{"formula": "PtVO4", "sg": "I41md", "xc": "DFT-HSE06", "calculated band gap [eV]": 2.22}
{"formula": "ThCr2Si2-type Co2TlS2", "case": "double counting: fixed, kelvin: 600", "xc": "PBEsol+DMFT at 600 K with a fixed double counting, paramagnetic", "paramagnet's gap by DMFT [eV]": 0.0, "mass enhancement by DMFT": 2.6, "electronic heat capacity coefficient γ by DMFT, per formula unit [mJ/(mol K²)]": 66.3, "paramagnet's largest lasting local moment along one axis by DMFT [μB]": 1.1, "largest instantaneous local moment along one axis by DMFT [μB]": 1.76}
{"formula": "MoO2H", "sg": "#31", "xc": "DFT-r2SCAN", "net moment [μB/atom]": 0.00}
{"formula": "CrZrF6 (chromium zirconium fluoride)", "sg": "#139", "xc": "DFT-r2SCAN", "energy of formation [eV/atom]": -3.51}
{"formula": "NaAlS2O8", "sg": "#12", "xc": "DFT-r2SCAN", "calculated least direct gap [eV]": 6.83}
{"formula": "Ca3CoNi7Cu intermetallic", "sg": "#8", "xc": "DFT-r2SCAN", "density [g/cm³]": 6.23, "energy above competing phases [meV/atom]": 45, "cohesive energy [eV/atom]": 4.02, "states at Fermi level [per eV per atom]": 0.65}
{"formula": "Cs4HgBi2", "sg": "P-3m1", "xc": "r2SCAN+rVV10", "density [g/cm³]": 5.60, "energy above competing phases [meV/atom]": -21, "cohesive energy [eV/atom]": 1.80}
{"formula": "Sc2Cr4Ge5 (scandium chromium germanide)", "sg": "#72", "xc": "DFT-r2SCAN", "volume [Å³/atom]": 15.9}
{"formula": "GaTaO4 (gallium tantalum oxide)", "sg": "#30", "xc": "DFT-r2SCAN", "energy of formation [eV/atom]": -2.66}
{"formula": "LiAgSe (lithium silver selenide)", "sg": "#129", "xc": "DFT-r2SCAN", "density [g/cm³]": 5.47, "energy above competing phases [meV/atom]": 18, "cohesive energy [eV/atom]": 3.09}
{"formula": "CsPaS3 (cesium protactinium sulfide)", "sg": "#194", "xc": "r2SCAN+rVV10", "energy of formation [eV/atom]": -1.82}
{"formula": "Lu2RbAsS2", "sg": "#164", "xc": "DFT-r2SCAN", "volume [Å³/atom]": 25.1}